Task: estimate the r2SCAN result for a Zn atom (bonded to 3 O; 2.60 Å from the defect) at interstitial H (charge -1; as a hydroxyl; nearest metals In at 2.5 Å, Zn at 2.6 Å, In at 2.8 Å, Zn at 2.8 Å and Zn at 2.8 Å) in amorphous InGaZnO4 of low density (4.75 g/cm³) (remark: such values missed their lab check; a learned potential made the glass; metals trap two of the electrons, and in HSE06 such forms are almost never as stable as charge +1; includes a lasting rearrangement of the glass).
Answer: electric quadrupole interaction constant C_Q(⁶⁷Zn) 25.2 MHz and electric field gradient asymmetry parameter 0.76